First-principles data

We ran PBEsol+U on a (110)-oriented surface of Sc2CrF8 (No. 12) (10.2 Å thick film) and found that its maximum site-projected spin moment is 3.726 Bohr magnetons.